Crystal & Symmetry & System & Theory & Remark & Result \\
\hline
rhombohedral magnesium lanthanum manganese oxide MgLa$_2$MnO$_6$ & R$\bar{3}$ & - & HSE06 & - & calculated widest band gap in the vicinity of the Fermi level 3.912 eV; calculated HOMO-LUMO gap 3.912 eV; largest atomic spin magnetic moment 2.718 Bohr magnetons \\
SrMg8Ir4 & I4/mmm & neutral Ir vacancy, 52-atom cell & r2SCAN & doubtful: the cell's symmetry or starting geometry may have kept it from a lower structure & average outward breathing displacement of the defect's nearest neighbours 0.045 angstrom; max. displacement of host atoms 0.117 angstrom \\
ScCu4Al & F-43m & - & LDA & - & density of states N(E) averaged over approximately E$_F$ ± 0.4 eV 0.280 states/eV per atom \\
monoclinic yttrium zirconium nitride Y$_2$Zr$_2$N$_3$ & C2/m & Er replacing Y, 16.7% Er substitution & PBEsol & - & lattice constant a 11.31 angstrom; b 3.367 angstrom; lattice parameter c 5.714 angstrom; avg. dopant–NN distance (5 neighbors) 2.420 angstrom; change in cell volume per atom -0.318 % \\